DFT results

With r²SCAN, we obtain for lithium indium selenide (R-3m, No. 166) a net magnetic moment μ of 0.00 μB per atom.
Calculations on SmRu2Si2 (I4/mmm, No. 139) (non-spin-polarized) with r²SCAN yield a compression modulus of 151 GPa.
With r2SCAN+rVV10, we obtain for P12O25 (Pmn21) a net magnetic moment μ of 0.00 μB per atom.
With r2SCAN+DMFT at 600 K with a fixed double counting, we obtain for Fe2RhPd (I4/mmm, No. 139) (double counting: fixed, bands: r2scan, kelvin: 600) a spectral weight on magnetic ions normalised to the total at the poorer edge of the DMFT energy gap, assigned 0 if there is no gap or a broad band sets it of 0.00 % and a DMFT lasting moment m averaged over the Fe sites of 2.79 μB.
With an optimally tuned hybrid (PBE-based, with a spin-orbit correction), we obtain for AgZn2GaS4 (Pmn21, No. 31) an excess of the minimum direct energy gap over E_g as predicted by the optimally tuned hybrid of 0.00 eV.
With r2SCAN+rVV10, we obtain for PtIrBr7 (C2221, No. 20) a calculated bandgap energy of 0.99 eV.
With r²SCAN, we obtain for Cs2PtI4Cl2 (P42/mnm, No. 136) a calculated density of 4.83 g cm⁻³, an energy relative to competing phases of 20 meV atom⁻¹ and a cohesive energy per atom of 2.77 eV/atom.
Calculations on Ti9N (R-3m, No. 166) with r²SCAN yield an E_f of -0.36 eV/atom.